## tetragonal BaScZn2 [No. 123], (110) facet, t_film = 7.5 Å
EV93 results
electron work function: 2.46 eV

## orthorhombic Ba2SrRuO5 [No. 71]
SevenNet-0 (machine-learned potential) results
formation energy from the elements: -2.12 eV/atom